Computed values

r2SCAN+rVV10 predicts that F-containing a-HfO2 with 1.7 HF/nm² adsorbed (rearranged structure) (1.20 nm² surface cell) (remark: a rebuilt layer, which a real surface needn't reach; one patch of a glass that a learned potential made) has a surface-modification-induced change in vacuum level relative to the electrostatic potential at the slab center of -0.74 eV.
B3LYP-D4/C-PCM gives SiF3-H in water (prior to attack on the bond marked by the dash) a Si–H(leaving group) distance of 1.453 Å.
rev-vdW-DF2 gives bilayer α-In2Se3 (tetrahedral sides facing each other) sliding from AcBbA BcCaB to AcBbA CaAbC stacking (biaxial strain of -4%, stacking sequence read from the bottom up, capital letters denote anions) (remark: not checked against measurements; a layer's own planes slip at some shifts, so it may keep its form only by symmetry; sensitive to the choice of valence shells) a binding energy per area between adjacent layers of 16.21 meV Å⁻² and a max. interlayer shear stress of 270 MPa.
PBEsol gives monoclinic Hf0.5Zr0.5O2 of space group P21/c doped with Ga (6.25% of cation sites) and Sc (6.25% of cation sites), compensated by vacancies on 3.12% of O sites (σ = 0, single SQS configuration, Hf14Zr14Ga2Sc2O62) a mean static relative permittivity at constant strain of 19.3, a lowest principal low-frequency permittivity at constant strain, electronic plus ionic of 16.4, a second-largest principal static permittivity at constant strain of 19.6 and a maximum principal value of the clamped static dielectric tensor (constant strain) of 21.8.
r2SCAN with HSE06 band edges predicts that P on Si's site in FeSi-type RuSi (P213) (in the growth that favours it most, with chemical potentials relative to the elements of -0.76 eV for P and -0.77 eV for Si) (remark: an unsure finite-size correction; not checked against measurements) has a defect formation energy at the valence band maximum (q = +1) of 0.06 eV and a ΔH_f (E_F = E_VBM + E_g/2) of 0.43 eV.
r2SCAN with semicore states predicts that an O atom (bonded to 1 In and 2 Ga at 1.81 to 2.38 Å) in amorphous In-Ga-Zn oxide (In:Ga:Zn = 1:2:1) (defect-free, quenched sample 3) (remark: such values missed their lab check; a learned potential made the glass) has a NQCC C_Q for ¹⁷O of 5.79 MHz.
PBEsol on HSE06 geometries predicts that vanadium (V, which isn't a vacancy) on Si's site in α-quartz SiO2 (P3221) (charge -1, spin 1, about C2 symmetry, nucleus: Si with 4 O at 1.58 to 1.63 Å, 3.16 Å from the atom with the most spin, mean of 2 alike, the lower in isotropic coupling's size of 2 such) (remark: the isotropic part lacks core polarization) has an isotropic hyperfine interaction with the ²⁹Si nucleus of -8.35 MHz and an anisotropic HF interaction constant b for ²⁹Si (defined by A∥ = a + 2b) of -0.74 MHz.
rev-vdW-DF2 gives the reaction COOH* → CO2* + H* on Ru(10-15) (remark: this method missed its lab check) an E_a from the adsorbed reactant of 0.75 eV.
optB88-vdW//rev-vdW-DF2 predicts that the dissociation of adsorbed Al(CH3)2ClF into adsorbed Al(CH3)ClF and CH3 on the Al-terminated Al3Ti(110) surface (remark: the same calculation in rev-vdW-DF2 missed its lab check) has an E_a from the adsorbed reactant of 0.95 eV.
HSE06 on r2SCAN geometries gives an In atom (neighbours O at 2.07, 2.16, 2.18, 2.20 and 2.52 Å; H at 1.86 Å; nearest metal Ga at 3.01 Å; 1.86 Å from the defect) at an O vacancy holding one H (charge -1; as H on metal; the missing O was bonded to 3 In; nearest metals In at 1.9 Å, In at 2.0 Å, In at 2.2 Å, Zn at 3.0 Å and In at 3.1 Å) in amorphous InGaZnO4 (a-InGaZnO4) (remark: such values missed their lab check, which had only other elements; a learned potential made the glass; it may ionize in a larger cell; metals trap two of the electrons, and in HSE06 such forms are almost never as stable as charge +1; the sign means little, as η is near 1) a ¹¹⁵In NMR quadrupolar coupling parameter C_Q of -283 MHz and an electric-field-gradient (EFG) asymmetry η of 0.95.
HSE06-D3(BJ)//r2SCAN+rVV10 gives the reaction Ga* + F* + Al(CH3)3(g) → Ga(CH3)* + AlF(CH3)2(g) at the added Ga atom (originally bonded to 6 F) on GaF3 (01-12) with one GaF3 unit added (2.01 nm² surface cell) (remark: not checked against measurements) a reaction energy of the ligand's uptake of -1.64 eV.
r2SCAN-D4//PBE0-D3(BJ) predicts that the gas-phase reaction GeH3(OtBu) → GeH3(OH) + Me2C=CH2 (remark: not checked against measurements) has a reaction enthalpy at 298 K of 60.9 kJ mol⁻¹.
HSE06 predicts that Sr substituting for Sn in ordered inverse spinel Zn2SnO4 (P4122) (remark: this charge state isn't settled) has a shortest Sr–O separation, defect charge +2 of 2.29 Å, a Sr dopant offset from the lattice site at q = +2 of 2.10 Å, a shortest Sr–O separation, defect charge 0 of 2.30 Å, a Sr dopant offset from the lattice site at q = 0 of 0.30 Å, a shortest Sr–O separation, defect charge -1 of 2.30 Å and a Sr dopant offset from the lattice site at q = -1 of 0.20 Å.
r2SCAN+rVV10//rev-vdW-DF2 gives the reaction Ir(MeCp)(chd)* + H* → Ir(chd)* + MeCpH* on Ir(111) (MeCpH: 1-methylcyclopentadiene, chd: 1,3-cyclohexadiene) (remark: the same calculation in rev-vdW-DF2 missed its lab check; only an estimate, as no saddle converged) an activation barrier with respect to the separately adsorbed reactants of 1.04 eV.
DD-PBE0 on HSE06 geometries gives a vacancy of Ge in rutile GeO2 (P42/mnm) (charge -1, spin 1/2, about Cs symmetry, nucleus: O with 2 Ge at 1.76 to 1.77 Å, 2.24 Å from the atom with the most spin, mean of 2 alike) (remark: the state is in doubt) a Fermi contact hyperfine coupling a_iso of ¹⁷O of -46.3 MHz, an anisotropic ¹⁷O hyperfine coupling constant b (A∥ = a + 2b) of -7.92 MHz, a ¹⁷O nuclear quadrupole coupling e²Qq/h of -6.94 MHz and a ∫(ρ↑ − ρ↓) dV over the atom's Voronoi cell of 0.045 electrons.
ωB97M-V without VV10//ωB97X-D3(BJ) gives gaseous WEtF5 (name: ethylpentafluorotungsten) a magnitude of the dipole moment of 2.46 D.
ωB97M-V//ωB97X-D3(BJ) predicts that the dissociation of an isolated HfHCl3 molecule into HfHCl2 and Cl⁻ upon capture of a free electron (remark: not checked against measurements) has a 0 K thermochemical limit for the reaction of 1.82 eV.
r2SCAN ΔSCF on r2SCAN+rVV10 geometries predicts that a C atom (bonded to H and 2 C, and to 2 Mo of the surface) of intact adsorbed hexafluoroacetylacetone (enol) on bare Mo(110) (coverage 0.89 per nm²) (remark: not checked against measurements) has a core-level C 1s binding-energy shift (relative to C bonded to H and 2 C in gaseous Hhfac, after adding the adsorbate-free surface's work function) of -2.67 eV, an initial-state part of the C 1s shift (relative to C bonded to H and 2 C in gaseous Hhfac, after adding the adsorbate-free surface's work function) of 0.42 eV and a final-state (screening) part of the C 1s shift (relative to C bonded to H and 2 C in gaseous Hhfac, after adding the adsorbate-free surface's work function) of -3.09 eV.
ωB97X-D3(BJ) predicts that gaseous TiCp(OMe)3⁺ (doublet, cation of: (cyclopentadienyl)trimethoxotitanium) has a Ti partial atomic charge (Hirshfeld) of 0.62 e, a Hirshfeld (stockholder) charge of coordinated cyclopentadienyl of 0.52 e, a minimum Hirshfeld charge of any OMe ligand of -0.05 e, a maximum Hirshfeld charge among the OMe ligands of -0.04 e, a Hirshfeld spin density on Ti of -0.01 and a Hirshfeld spin population of the cyclopentadienyl (Cp) group of 0.89.
r2SCAN+rVV10 gives a supported W_6 cluster on bare GaN(10-10) (lowest-energy geometry found, no chemical reaction with the support) (remark: this method missed its lab check; a larger cell may hold a lower, longer shape; rests on an intact structure that is metastable against reacting with the surface; the flat form isn't level) a binding energy relative to separate adsorbed clusters of 4 and 2 atoms (positive if bound) of 3.13 eV.
ωB97M-V/SMD//B3LYP-D4 gives the aqueous oxidation of the Si-H bond of Si(OSiH3)(SiH3)(OH)-H (a cluster model of silicon with oxygen) by HO2⁻ (3 further explicit waters, etchant at 1 mol/L, multistep oxidation) (remark: this method missed its lab check; the change with temperature is unreliable; probably too high, as this functional overestimates saddles with a long O-O bond) a Gibbs free energy barrier at 80 °C (largest rise from the reactants or any preceding minimum) of 60.3 kJ mol⁻¹ and a log10 of the Eyring rate constant per bond (s⁻¹) at 80 °C and 1 M etchant of 3.9.
HSE06 gives orthorhombic TiRuSi (Ima2) (r2SCAN-relaxed structure, c < a < b) a Sharvin conductance per unit area through the (111) plane of 0.198 ×10¹⁵ S/m².
HSE06 on r2SCAN geometries predicts that a Zn atom (bonded to 4 O; 2.45 Å from the defect) at interstitial H (charge +1; as a hydroxyl; nearest metals Zn at 2.4 Å, Ga at 2.5 Å, Zn at 2.7 Å, Zn at 2.7 Å and Zn at 2.7 Å) in amorphous oxide with a metal composition of In:Ga:Zn = 1:1:4 (remark: such values missed their lab check; a learned potential made the glass; includes a lasting rearrangement of the glass; the sign means little, as η is near 1) has a QCC C_Q for Zn-67 of -16.8 MHz.
one-shot HSE06 on r2SCAN+rVV10 orbitals and geometries predicts that a vacuum-separated ZrO2 (111) slab containing 5 cation planes and constructed from the non-centrosymmetric orthorhombic structure (space group Pca2_1) (c-axis polarization, substitution of 2 F for one O on both sides of the slab (2 per side, cell area 46 Å²)) (remark: not checked against measurements) has a bulk energy of the parent phase with respect to monoclinic P21/c bulk of 62.4 meV per cation.